Calculated properties

Calculations on a Hf atom (bonded to 4 N, and to C of the surface) of intact adsorbed Hf(NMe2)4 on 4H-SiC slab with a bare (11-20) face (areal coverage of 0.93 per square nanometer) with r2SCAN ΔSCF on r2SCAN+rVV10 geometries (remark: its lab check passed, but had no case like this; partly dissociated, with a bond stretched by over 18%; its calibration, in a metal, may not carry over; less sure, as electrons probably drifted into a level that the hole pulls down; less sure for a transition metal in a compound) yield a Hf 4f7/2 binding energy (referenced to the vacuum level of the adsorbate-free surface, calibrated to one measured line) of 22.30 eV.

Calculations on the point defect Co_Hf in zircon-type HfSiO4 (charge -1, spin 2, about C2v symmetry, nucleus: O with 1 Si at 1.63 Å, 1 Co at 2.03 Å and 1 Hf at 2.23 Å, 2.03 Å from the atom with the most spin, mean of 2 alike) with DD-PBE0 on HSE06 geometries (remark: the sign means little, as η is near 1) yield a ¹⁷O quadrupole coupling constant of 3.18 MHz.